Calculated properties

α-GaN, potassium substituting for gallium, charge -2, atom: Ga with 4 N at 1.86 to 1.98 Å, 3.2 Å from the defect | r2SCAN ΔSCF (remark: such values missed their lab check, which had only other elements) | Ga 2p core-level binding energy shift from the defect-free crystal: -0.97 eV | initial-state Ga 2p binding-energy shift with respect to the pristine crystal: -0.94 eV | final-state relaxation contribution to the Ga 2p BE shift from the perfect-lattice value: -0.03 eV
SiH3(NiPr2) adsorbed on hydroxylated wurtzite ZnO(0001), with 5.6 bridging OH per nm², coverage 0.92 per nm², reacted: split into SiC6H16N (on O) and H (on Zn), 1 Si-H bond opened | HSE06-D3//r2SCAN+rVV10 (remark: not checked against measurements; the slab has an unscreened polarization field; other products may be lower) | reactive adsorption energy from the gas (negative if exothermic): -2.27 eV